1. Ni$_{2}$PtSn$_{6}$ in No. 162: r²SCAN Sn 5p electron count per atom (filled states) 2.5, mean energy of the filled tin 5p states measured from the Fermi level -2.99 eV
2. La$_{6}$Ag$_{3}$Ga in No. 11: r²SCAN La 5d electron count per atom (filled states) 2.3, mean energy of the filled lanthanum 5d states measured from the Fermi level -1.37 eV, La 4f electron count per atom (filled states) 0.1, mean energy of the filled lanthanum 4f states measured from the Fermi level -1.15 eV, Ag 4d electron count per atom (filled states) 9.7, mean energy of the filled silver 4d states measured from the Fermi level -5.16 eV
3. Y$_{2}$InAl in No. 38: r²SCAN Al 3p electron count per atom (filled states) 2.4, mean energy of the filled aluminum 3p states measured from the Fermi level -1.68 eV
4. TlAg$_{2}$CrCl$_{8}$ in No. 10: r2SCAN+U+rVV10 Tl 6s electron count per atom (filled states) 1.1, occupied Tl 6s band center relative to the valence band maximum -6.88 eV, Tl 6p electron count per atom (filled states) 1.3, Ag 4d electron count per atom (filled states) 9.9, occupied Ag 4d band center relative to the valence band maximum -2.06 eV, Cr 3d electron count per atom (filled states) 4.5
5. Zr2SnN in P63/mmc: r²SCAN N 2p electron count per atom (filled states) 4.0, mean energy of the filled nitrogen 2p states measured from the Fermi level -5.49 eV
6. La$_{3}$ZnGe in No. 2: r²SCAN La 5d electron count per atom (filled states) 2.3, mean energy of the filled lanthanum 5d states measured from the Fermi level -1.36 eV, La 4f electron count per atom (filled states) 0.1, mean energy of the filled lanthanum 4f states measured from the Fermi level -0.98 eV, Zn 3d electron count per atom (filled states) 9.9, mean energy of the filled zinc 3d states measured from the Fermi level -7.16 eV
7. TiV$_{2}$C in No. 63: r²SCAN Ti 3d electron count per atom (filled states) 2.9, mean energy of the filled titanium 3d states measured from the Fermi level -1.55 eV, V 3d electron count per atom (filled states) 3.9, mean energy of the filled vanadium 3d states measured from the Fermi level -1.71 eV, C 2p electron count per atom (filled states) 3.5, mean energy of the filled carbon 2p states measured from the Fermi level -3.96 eV
8. LaRh4Bi12 in Im-3: r2SCAN+rVV10 La 5d electron count per atom (filled states) 2.0, La 4f electron count per atom (filled states) 0.2, mean energy of the filled lanthanum 4f states measured from the Fermi level -1.41 eV, Rh 4d electron count per atom (filled states) 8.4, mean energy of the filled rhodium 4d states measured from the Fermi level -2.84 eV, Bi 6s electron count per atom (filled states) 1.8
9. La$_{2}$MgAu$_{3}$Al$_{4}$ in No. 115: r²SCAN La 5d electron count per atom (filled states) 2.3, mean energy of the filled lanthanum 5d states measured from the Fermi level -2.06 eV, La 4f electron count per atom (filled states) 0.1, mean energy of the filled lanthanum 4f states measured from the Fermi level -1.71 eV, Au 5d electron count per atom (filled states) 9.5, mean energy of the filled gold 5d states measured from the Fermi level -5.32 eV
10. AcTeF in P63/mmc: r2SCAN+rVV10 Ac 6d electron count per atom (filled states) 1.5, occupied Ac 6d band center relative to the valence band maximum -3.48 eV, Ac 5f electron count per atom (filled states) 0.4, occupied Ac 5f band center relative to the valence band maximum -3.27 eV, Te 5s electron count per atom (filled states) 1.6, occupied Te 5s band center relative to the valence band maximum -9.87 eV
11. La$_{4}$AgZn in No. 123: r²SCAN La 5d electron count per atom (filled states) 2.4, mean energy of the filled lanthanum 5d states measured from the Fermi level -1.16 eV, La 4f electron count per atom (filled states) 0.1, mean energy of the filled lanthanum 4f states measured from the Fermi level -0.82 eV, Ag 4d electron count per atom (filled states) 9.7, mean energy of the filled silver 4d states measured from the Fermi level -4.97 eV
12. ScNi$_{2}$In in No. 194: r²SCAN Sc 3d electron count per atom (filled states) 1.9, mean energy of the filled scandium 3d states measured from the Fermi level -2.04 eV, Ni 3d electron count per atom (filled states) 8.9, mean energy of the filled nickel 3d states measured from the Fermi level -1.73 eV, In 5s electron count per atom (filled states) 1.3, mean energy of the filled indium 5s states measured from the Fermi level -6.32 eV